Relaxed structures from a DFT study of these cases:
- a Si dangling bond (backed by two Si and one Ge, a model of the Pb1 centre) with added NH2 near the interface of SiO2 on Si0.75Ge0.25(001) strained to Si
- a Si dangling bond (backed by two Si and one Ge, a model of the Pb1 centre) near the interface of SiO2 on Si0.75Ge0.25(001) strained to Si

They can include metastable forms and reference structures, such as a clean host or a free molecule. Learned potentials proposed many of the starting structures, and made any amorphous part.

A periodic cell (Ge20H7NO69Si113), relaxed in r2SCAN:
210
Lattice="10.8886 0 0 0 10.8886 0 0.5327 0.1803 30.2467" pbc="T T T"
O 2.826 8.201 0.145
O 8.34 2.712 0.242
Si 4.417 4.121 0.635
Si 1.667 7.106 0.588
Si 3.95 9.322 0.618
Si 1.295 1.289 0.708
Si 9.156 9.109 0.74
Si 7.262 1.569 0.758
Si 9.453 3.784 0.83
Si 7.465 7.383 0.753
Si 2.821 5.419 1.84
Si 5.591 8.207 1.935
Si 2.84 0.044 1.961
Si 5.696 2.774 2.05
Si 8.332 5.528 1.961
Si 0.107 8.207 1.961
Si 8.302 10.853 2.091
Si 0.056 2.613 2.174
Si 4.226 1.407 3.319
Si 1.511 4.075 3.314
Si 4.213 6.779 3.253
Si 1.482 9.557 3.336
Si 7.011 4.155 3.394
Si 9.71 6.809 3.371
Si 6.861 9.554 3.402
Si 9.623 1.281 3.516
Si 2.879 8.175 4.648
Si 2.885 2.762 4.704
Ge 5.541 5.449 4.738
Si 8.305 8.189 4.705
Si 8.32 2.759 4.777
Ge 0.148 5.413 4.756
Ge 0.135 10.822 4.835
Ge 5.517 10.913 4.784
Ge 1.53 1.396 6.145
Ge 1.543 6.837 6.125
Ge 6.952 6.842 6.14
Si 4.161 9.503 6.136
Ge 6.937 1.413 6.172
Si 4.198 4.08 6.151
Si 9.669 4.062 6.178
Si 9.617 9.48 6.185
Si 5.553 2.759 7.547
Si 2.873 5.447 7.535
Si 8.308 5.433 7.519
Si 5.549 8.195 7.523
Si 11.009 8.155 7.528
Si 2.852 10.875 7.531
Si 8.298 10.887 7.541
Si 0.133 2.721 7.551
Si 4.193 1.382 8.873
Si 9.644 1.368 8.914
Si 1.516 4.066 8.886
Si 6.952 4.086 8.898
Si 4.208 6.83 8.905
Si 9.653 6.796 8.881
Si 1.481 9.515 8.885
Si 6.919 9.537 8.89
Si 8.294 8.167 10.222
Si 2.883 2.739 10.268
Si 8.304 2.747 10.287
Ge 5.573 5.439 10.291
Ge 11.002 5.396 10.262
Si 2.853 8.198 10.271
Ge 5.534 10.911 10.274
Ge 10.995 10.854 10.298
Ge 1.531 1.37 11.676
Ge 6.908 1.415 11.706
Si 4.218 4.066 11.694
Si 9.652 4.067 11.704
Ge 1.514 6.78 11.66
Ge 6.974 6.835 11.699
Si 9.594 9.47 11.657
Si 4.168 9.565 11.68
Si 11.039 2.722 13.043
Si 10.924 8.068 12.997
Si 5.556 8.24 13.005
Si 8.244 10.84 13.012
Si 2.907 5.432 13.069
Si 8.324 5.43 13.1
Si 2.852 10.896 13.127
Si 5.542 2.779 13.154
Si 9.625 1.317 14.288
Si 1.404 9.404 14.281
Si 1.548 4.053 14.406
Si 4.255 6.893 14.376
Si 6.88 9.539 14.435
Si 4.189 1.412 14.542
Si 6.962 4.14 14.509
Si 9.639 6.779 14.518
Si 10.915 10.73 15.573
Si 8.371 2.687 15.726
Si 2.78 8.161 15.7
Ge 11.068 5.365 15.843
Ge 5.749 5.742 15.847
Si 8.274 8.231 15.809
Si 3.037 2.969 15.913
Ge 5.564 10.918 15.915
O 1.203 0.727 16.303
Si 10.156 3.508 17.021
Si 7.287 1.181 17.144
Si 4.181 4.603 17.08
Si 1.787 6.568 17.114
Si 3.923 9.621 17.099
Si 9.418 9.782 17.093
Si 0.886 1.883 17.401
O 2.362 2.572 17.411
Ge 6.899 7.217 17.472
O 8.367 10.932 17.643
O 3.002 5.605 17.651
H 3.015 10.539 17.834
O 4.956 3.951 18.356
O 1.067 7.21 18.43
O 10.009 9.032 18.433
O 6.814 2.042 18.454
Si 5.308 8.576 18.604
N 10.103 3.781 18.72
O 0.436 1.115 18.76
Si 6.286 3.432 19.098
O 7.471 4.546 19.107
H 10.23 4.707 19.092
O 9.528 6.504 19.171
Si 10.618 7.72 19.167
H 9.46 3.258 19.295
Si 7.941 6.095 19.358
O 5.925 9.863 19.44
O 4.754 7.537 19.763
Si 11.011 1.187 20.34
O 5.874 3.137 20.617
O 9.404 1.148 20.679
O 11.04 8.123 20.673
O 0.745 2.531 20.941
Si 5.665 10.415 20.946
O 4.691 0.807 21.029
O 7.729 6.357 20.962
O 0.764 10.731 20.991
O 3.307 2.992 21.264
Si 4.564 7.679 21.372
Si 4.76 2.359 21.484
O 7.088 10.88 21.527
O 1.603 4.948 21.644
Si 10.968 9.418 21.642
O 3.041 7.268 21.73
Si 8.637 0.262 21.819
Si 1.825 3.329 21.819
O 4.949 9.209 21.774
O 9.396 9.724 21.908
O 5.519 6.685 22.207
Si 7.02 6.134 22.409
Si 2.348 6.06 22.557
O 7.019 4.575 22.869
O 5.265 2.534 23.014
O 0.824 9.127 23.035
O 8.742 1.02 23.235
O 1.579 2.822 23.33
O 3.504 5.243 23.344
O 7.713 6.994 23.596
O 1.362 6.659 23.683
Si 6.247 3.524 23.844
H 2.018 3.258 24.068
Si 0.686 8.028 24.206
O 10.037 7.716 24.493
Si 8.124 1.228 24.708
O 7.252 2.594 24.698
O 5.377 4.389 24.902
Si 3.951 5.135 24.884
Si 8.588 7.224 24.938
O 7.222 10.817 25.122
O 1.371 8.575 25.545
O 2.784 4.22 25.553
O 4.064 6.596 25.551
O 9.367 1.435 25.721
O 8.701 5.816 25.748
O 7.983 8.386 25.9
O 5.465 8.847 25.932
Si 6.909 9.579 26.134
H 2.817 10.593 26.052
O 0.779 2.711 26.381
Si 4.572 7.682 26.643
Si 2.158 9.435 26.665
Si 2.054 3.585 26.847
Si 10.179 2.242 26.855
O 9.365 3.609 27.198
Si 8.973 5.187 27.217
O 3.285 8.425 27.291
O 3.124 2.629 27.583
O 6.944 10.211 27.632
O 5.289 4.173 27.652
O 5.435 6.853 27.747
O 1.645 4.805 27.814
O 1.113 9.964 27.785
O 10.19 6.033 27.906
O 5.384 1.464 27.965
O 10.369 1.198 28.087
O 7.616 5.35 28.073
Si 4.579 2.835 28.252
Si 6.032 5.46 28.329
Si 6.168 0.249 28.71
Si 0.586 5.549 28.778
Si 11.037 10.78 28.795
O 9.927 9.763 29.408
O 1.379 6.758 29.501
O 5.12 10.204 29.523
H 7.716 7.331 29.564
O 7.234 0.949 29.696
O 4.436 3.127 29.84
O 10.923 4.473 29.842
O 5.764 5.387 29.934
H 2.353 2.424 29.976
O 0.972 0.36 30.1

A periodic cell (Ge20H7NO69Si113), relaxed in HSE06:
210
Lattice="10.8886 0 0 0 10.8886 0 0.5327 0.1803 30.2467" pbc="T T T"
O 2.826 8.202 0.174
O 8.322 2.717 0.268
Si 4.43 4.106 0.631
Si 1.676 7.099 0.605
Si 3.953 9.32 0.637
Si 1.293 1.286 0.723
Si 7.26 1.554 0.763
Si 7.462 7.388 0.789
Si 9.162 9.107 0.772
Si 9.435 3.785 0.856
Si 2.837 5.42 1.846
Si 2.833 0.044 1.975
Si 8.319 5.532 1.99
Si 0.109 8.2 1.979
Si 5.587 8.215 1.962
Si 5.689 2.761 2.057
Si 8.3 10.857 2.108
Si 0.048 2.615 2.184
Si 4.206 1.42 3.331
Si 1.501 4.09 3.314
Si 4.201 6.793 3.269
Si 1.47 9.569 3.348
Si 6.987 4.162 3.403
Si 9.695 6.824 3.387
Si 6.849 9.572 3.417
Si 9.606 1.301 3.531
Si 2.867 2.785 4.71
Si 2.866 8.194 4.659
Si 8.291 8.213 4.714
Ge 5.5 0.046 4.794
Si 8.302 2.783 4.788
Ge 0.137 5.431 4.764
Ge 5.524 5.465 4.751
Ge 0.119 10.842 4.843
Ge 1.519 6.869 6.134
Ge 6.929 6.872 6.147
Si 4.138 9.532 6.146
Ge 1.501 1.432 6.153
Ge 6.909 1.446 6.181
Si 4.166 4.11 6.161
Si 9.644 4.097 6.186
Si 9.592 9.512 6.194
Si 2.848 5.485 7.543
Si 8.283 5.472 7.529
Si 5.527 8.23 7.529
Si 10.983 8.194 7.532
Si 2.825 10.911 7.532
Si 8.272 10.925 7.546
Si 5.52 2.794 7.552
Si 10.993 2.766 7.561
Si 4.151 1.426 8.876
Si 9.604 1.421 8.914
Si 1.482 4.122 8.896
Si 6.91 4.131 8.897
Si 9.623 6.849 8.886
Si 4.178 6.876 8.907
Si 1.45 9.562 8.886
Si 6.891 9.58 8.894
Si 8.27 8.224 10.229
Ge 5.493 0.065 10.269
Si 2.846 2.794 10.269
Si 8.256 2.798 10.284
Ge 5.534 5.487 10.296
Ge 10.971 5.465 10.274
Si 2.825 8.252 10.267
Ge 10.961 10.914 10.289
Ge 1.479 1.441 11.675
Ge 6.843 1.476 11.7
Si 4.164 4.125 11.704
Si 9.591 4.138 11.689
Ge 1.482 6.863 11.674
Ge 6.939 6.89 11.691
Si 4.129 9.615 11.684
Si 9.56 9.552 11.659
Si 10.959 2.797 13.024
Si 10.914 8.188 13.008
Si 5.519 8.282 13
Si 8.177 10.905 13.002
Si 2.815 0.085 13.11
Si 2.855 5.496 13.082
Si 8.283 5.499 13.104
Si 5.489 2.842 13.161
Si 9.532 1.414 14.27
Si 1.381 9.538 14.319
Si 1.437 4.136 14.394
Si 4.242 6.924 14.381
Si 6.844 9.583 14.422
Si 4.112 1.486 14.542
Si 6.903 4.213 14.509
Si 9.596 6.9 14.477
Si 10.825 10.868 15.558
Si 2.796 8.248 15.658
Si 8.285 2.771 15.765
Ge 11.013 5.529 15.837
Si 8.239 8.287 15.809
Si 2.906 3.051 15.877
Ge 5.728 5.786 15.898
Ge 5.519 10.975 15.86
O 0.935 1.035 16.318
Si 4.079 4.64 17.049
Si 7.185 1.224 17.144
Si 9.965 3.79 17.073
Si 1.784 6.71 17.081
Si 4.022 9.591 17.095
Si 9.37 9.875 17.066
O 2.214 2.758 17.4
Si 0.723 2.136 17.475
Ge 7.096 7.072 17.51
O 8.302 0.119 17.612
O 2.942 5.69 17.611
H 3.116 10.47 17.889
O 4.675 3.818 18.313
O 1.124 7.427 18.372
O 10.069 9.234 18.395
O 6.615 2.001 18.455
Si 5.467 8.513 18.565
O 11.186 1.354 18.822
N 9.514 4.304 18.827
O 7.084 4.54 19.049
Si 6.008 3.374 19.09
Si 10.688 7.934 19.145
O 9.616 6.762 19.215
H 9.139 3.473 19.287
H 10.393 4.514 19.3
Si 8.283 5.717 19.28
O 5.973 9.837 19.425
O 4.816 7.51 19.689
Si 10.916 1.379 20.408
O 5.591 3.058 20.602
O 11.212 8.39 20.606
O 9.322 1.294 20.733
O 0.567 2.808 20.906
O 8.079 5.875 20.935
Si 5.699 10.356 20.939
O 4.615 0.658 21.086
O 0.746 10.996 21.099
Si 4.758 7.578 21.304
O 3.115 2.758 21.475
O 7.074 10.95 21.512
Si 4.618 2.211 21.554
O 1.713 5.033 21.584
Si 11.007 9.598 21.644
O 3.237 7.256 21.734
Si 8.608 0.323 21.835
O 5.17 9.075 21.779
O 9.411 9.811 21.837
Si 1.704 3.424 21.873
O 5.756 6.511 21.971
Si 7.211 5.885 22.299
Si 2.443 6.117 22.538
O 7.038 4.378 22.885
O 5.221 2.407 23.045
O 0.806 9.259 23.053
O 8.729 1.004 23.282
O 1.238 3.06 23.368
O 3.52 5.243 23.366
O 7.843 6.796 23.497
O 1.426 6.777 23.592
Si 6.206 3.398 23.866
H 1.747 3.363 24.124
Si 0.701 8.097 24.168
O 10.066 7.723 24.454
Si 8.115 1.173 24.757
O 7.178 2.485 24.771
O 5.341 4.293 24.9
Si 3.947 5.087 24.902
Si 8.634 7.144 24.864
O 7.255 10.735 25.148
O 1.373 8.613 25.524
O 2.745 4.213 25.562
O 4.095 6.536 25.579
O 8.796 5.772 25.724
O 9.363 1.414 25.753
O 7.944 8.279 25.811
O 5.455 8.803 25.967
Si 6.918 9.495 26.139
H 2.851 10.58 26.109
O 0.794 2.671 26.415
Si 4.566 7.634 26.668
Si 2.162 9.418 26.679
Si 10.186 2.217 26.878
Si 2.066 3.553 26.872
O 9.387 3.59 27.221
Si 9.014 5.172 27.209
O 3.262 8.369 27.287
O 3.171 2.61 27.567
O 6.958 10.14 27.641
O 5.354 4.13 27.661
O 5.421 6.814 27.782
O 1.113 9.938 27.799
O 1.66 4.745 27.87
O 10.228 6.012 27.906
O 5.411 1.426 27.982
O 7.646 5.375 28.039
O 10.371 1.17 28.104
Si 4.618 2.806 28.253
Si 6.067 5.433 28.334
Si 6.196 0.204 28.714
Si 0.602 5.527 28.803
Si 11.047 10.759 28.812
O 9.941 9.749 29.441
O 1.401 6.733 29.521
O 5.143 10.182 29.545
H 7.714 7.332 29.602
O 7.255 0.915 29.701
O 4.442 3.121 29.833
O 10.904 4.488 29.878
O 5.813 5.346 29.938
H 2.371 2.423 30.004
O 0.989 0.357 30.103
